Simulation summary

Si(100)-(2×1):Br with one Br per dimer Si atom, one impact of a neutral 25 eV Ar atom, incident along the normal, aimed at a point 0.1 Å from the highest atom, which is Br, on a line that passes 0.10 Å from Br 2.1 Å above the top and 0.70 Å from Si at the top, slab at 0 K, at the moment of the greatest force on the projectile by PBEsol on r2SCAN geometries (remark: not checked against measurements; one trajectory, not a mean) → potential energy change ΔE$_{pot}$ from the resting slab and far-off projectile 16.98 eV
bare W(100) surface, one impact of a neutral 15 eV He atom, incident along the normal, on a line that passes 1.27 Å from W at the top and 1.01 Å from W 1.5 Å below the top, slab at 0 K, at the moment of the greatest force on the projectile by r2SCAN+rVV10 on r2SCAN geometries (remark: not checked against measurements; one trajectory, not a mean) → potential energy change ΔE$_{pot}$ from the resting slab and far-off projectile 13.38 eV